With hybrid DFT (HSE06), we obtain for substitutional Al on a threefold-coordinated C site with three Si neighbors near the 4H-SiC/SiO2 interface (polar faces) (distance from interface 2 0.9 Å, within 4H-SiC, (000-1) C-face in contact with SiO2) (remark: one site in one model; its depth differs with its charge; this method missed its lab check) an isotropic 27Al hyperfine splitting constant of the atom bearing the most spin density, in the +3 charge state of 1868.2 MHz.

With HSE06+D3(BJ), we obtain for an O vacancy near the interface of amorphous Al2O3 on single-layer MoS2 (at a depth of 6.3 Å in amorphous Al2O3 from interface 2, 3-fold coordinated by Al) (remark: one site in one model; this method missed its lab check) an isotropic 27Al hyperfine splitting constant of the atom bearing the most spin density, in the +1 charge state of 641.8 MHz.